formula & space group & case & functional & result \\
\hline
trigonal BaCa₂MgSi₂O₈ & P3̄ & - & r²SCAN & total magnetic moment per atom 0.00 μB/atom \\
orthorhombic ZrSnO₄ & Cmmm & temperature: 300, carriers: electrons, doping: 19 & AMSET in r2SCAN with spin-orbit coupling & n-type carrier mobility at 300 K computed with AMSET 144 cm²/(V s); AMSET thermopower at n = 10¹⁹ cm⁻³ and T = 300 K -144 μV/K; n-type PF_max at 300 K calculated with AMSET 4.1 μW/(cm K²) \\